Computed values

monoclinic Ba12Pd5Au [C2/m]; r2SCAN+rVV10; plasma frequency: 2.09 eV; rms Fermi velocity: 3.66 ×10⁵ m/s; resistivity times mean free path: 42.6 ×10⁻¹⁶ Ω m²; lowest plasma frequency: 1.83 eV; highest plasma frequency: 2.52 eV; resistivity times mean free path along best axis: 30.8 ×10⁻¹⁶ Ω m²
monoclinic Sr2AgGa [P2_1/m]; r²SCAN; plasma frequency: 2.63 eV; rms Fermi velocity: 3.97 ×10⁵ m/s; resistivity times mean free path: 32.2 ×10⁻¹⁶ Ω m²; lowest plasma frequency: 1.45 eV; highest plasma frequency: 3.99 eV; resistivity times mean free path along best axis: 15.6 ×10⁻¹⁶ Ω m²
orthorhombic GdRu2B2 [Fddd]; r²SCAN; plasma frequency: 2.89 eV; rms Fermi velocity: 3.92 ×10⁵ m/s; resistivity times mean free path: 25.1 ×10⁻¹⁶ Ω m²; lowest plasma frequency: 1.85 eV; highest plasma frequency: 3.47 eV; resistivity times mean free path along best axis: 18.5 ×10⁻¹⁶ Ω m²
rhombohedral Ba2Pd3Sn [R-3m]; r²SCAN; plasma frequency: 3.61 eV; rms Fermi velocity: 4.04 ×10⁵ m/s; resistivity times mean free path: 16.8 ×10⁻¹⁶ Ω m²; lowest plasma frequency: 3.23 eV; highest plasma frequency: 4.27 eV; resistivity times mean free path along best axis: 11.9 ×10⁻¹⁶ Ω m²
Sr4CaMg2 [R-3m]; r²SCAN; plasma frequency: 2.52 eV; rms Fermi velocity: 3.04 ×10⁵ m/s; resistivity times mean free path: 25.9 ×10⁻¹⁶ Ω m²; lowest plasma frequency: 2.29 eV; highest plasma frequency: 2.93 eV; resistivity times mean free path along best axis: 19.7 ×10⁻¹⁶ Ω m²
K3Tl2PaSe6 [C2/m]; r2SCAN+rVV10; plasma frequency: 1.30 eV; rms Fermi velocity: 2.93 ×10⁵ m/s; resistivity times mean free path: 89.1 ×10⁻¹⁶ Ω m²; lowest plasma frequency: 0.17 eV; highest plasma frequency: 1.67 eV; resistivity times mean free path along best axis: 55.6 ×10⁻¹⁶ Ω m²
hexagonal Pd2AgAu3In3 [P-62m]; r²SCAN; plasma frequency: 6.34 eV; rms Fermi velocity: 10.2 ×10⁵ m/s; resistivity times mean free path: 13.0 ×10⁻¹⁶ Ω m²; lowest plasma frequency: 5.97 eV; highest plasma frequency: 6.52 eV; resistivity times mean free path along best axis: 12.7 ×10⁻¹⁶ Ω m²
tetragonal BaAgAlSn2 [I-4m2]; r²SCAN; plasma frequency: 2.81 eV; rms Fermi velocity: 6.00 ×10⁵ m/s; resistivity times mean free path: 40.3 ×10⁻¹⁶ Ω m²; lowest plasma frequency: 2.34 eV; highest plasma frequency: 3.02 eV; resistivity times mean free path along best axis: 35.7 ×10⁻¹⁶ Ω m²